| Crystal | Symmetry | Case | Method | a_iso(¹¹B) [MHz] | A_dip(¹¹B) (A∥ = A_iso + 2A_dip) [MHz] | N↑ − N↓ in the atom's Voronoi cell [electrons] |
|---|---|---|---|---|---|---|
| BN | F-43m | N on B's site, charge +1, spin 1/2, about C3v symmetry, nucleus: B with 4 N at 1.51 to 1.57 Å, 1.51 Å from the atom with the most spin, mean of 3 alike | PBEsol on HSE06 geometries | -12.2 | 2.37 | 0.001 |